First-principles data

formula  system  theory  polar optical phonon scattering rate of holes in the pure crystal at room temperature [per ps]  Seebeck coefficient calculated with AMSET at room temperature and a hole concentration of 10¹⁹ cm⁻³ [μV K⁻¹]
rhombohedral GeSe  temperature: 300, bands: hse06, carriers: holes, doping: 19  AMSET without the carriers' screening of phonons (r²SCAN's bands fitted to HSE06's, with spin-orbit coupling)  27.9  302